With DSH, we obtain for hexagonal SrPdO$_3$ [P6$_3$mc] a calculated smallest direct gap of 4.973 eV.
Calculations on rhombohedral MgSc$_2$GeO$_6$ [R-3] with HLE16 yield a calculated smallest direct gap of 4.832 eV.
Calculations on tetragonal Li$_2$ClBr [P-4m2] (pressurized to 2 GPa) with DFT-HSE06 yield a calculated smallest direct gap of 6.513 eV.
Calculations on FrLaO2 [P63/mmc] with DD-r²SCANH+SOC yield a calculated smallest direct gap of 5.045 eV.
Calculations on monoclinic Ra$_2$YBiO$_6$ [C2/m] with DFT-r2SCAN yield a calculated smallest direct gap of 2.587 eV.
Calculations on InAl3AsSb3 [Cm] (at 3 GPa) with PBE0-1/3 yield a calculated smallest direct gap of 2.213 eV.
With PBEsol+D3+SOC, we obtain for rhombohedral Mg$_2$SSe [R-3m] ((0001) plane strained biaxially by -3%, remaining dimensions unchanged) a calculated smallest direct gap of 2.768 eV.
With revPBE0, we obtain for trigonal Ti$_2$Sn$_3$S$_7$Se$_3$ [P3m1] (uniaxial [11-20] strain of -0.75%) (remark: doubtful: the cells may differ in a second way, such as a distortion that only some of them made, so their differences needn't come from the stated change) a calculated smallest direct gap of 1.607 eV.